Calculated properties

OFR2 predicts that neutral Vac_S (next to 4 Cd) in CdZnS2 (F-43m) (32-atom simulation cell, with respect to the elemental phases) (remark: doubtful: it includes the strain energy of another functional's geometry) has a defect formation energy of 2.24 eV.